Hf$_6$N$_8$Rb in P2/m
functional: r2SCAN
mean surface energy of the equilibrium shape: 0.62 J/m²
share of the equilibrium shape on its main form of face: 71 %
flatness of the equilibrium shape: 5.09
elongation of the equilibrium shape: 1.03
sphericity of the equilibrium shape: 0.58
formation energy of a 5 nm particle: -1.599 eV per atom